We ran DFT-HSE06 on the Fᵢ-Pt_Si associate in c-Si (global-minimum configuration found for each charge state) and found that its Ω_rel at q = 0 is 11.3 Å³, its lower bound over defect orientations of the formation energy change per unit tensile biaxial strain in the (001) plane, defect charge 0 is -132 meV/%, its max. slope of formation energy vs. (001) biaxial tensile strain across orientational variants of the defect, charge 0 is 4 meV/%, its strain derivative of the defect formation energy for uniaxial stress along [110] (tensile strain positive), charge state 0, minimum over defect orientations is -132 meV/% and its rate of change of the formation energy with uniaxial-stress tensile strain along [110], q = 0, highest value over orientations is 10 meV/%.